DFT results

With DFT-LDA, we obtain for Sb substituting for Ge (site 3 of 3) in SnGe3Se3Te [Pm] (8.33% Sb) a calculated largest energy gap near the Fermi level of 0.327 eV and a calculated energy gap between occupied and unoccupied states of 0.000 eV.
With r2SCAN+D3(BJ), we obtain for In substituting for Sn (site 2 of 4) in Sn4S7Te [Pm] (25% In) an a of 6.688 Å, a b lattice parameter of 3.657 Å, a lattice constant c of 11.66 Å, an average bond length at the dopant site (6 nearest neighbors) of 2.631 Å and a ΔV_atom/V_atom of -2.363 %.
With mBEEF, we obtain for CaYAgS3 [C2/m] a calculated largest energy gap near the Fermi level of 1.232 eV and a calculated energy gap between occupied and unoccupied states of 1.232 eV.
Calculations on the ScIn2N3 (010) surface [Immm] (9.3 Å thick layer) with HSEsol yield a CBM depth below vacuum of 3.03 eV.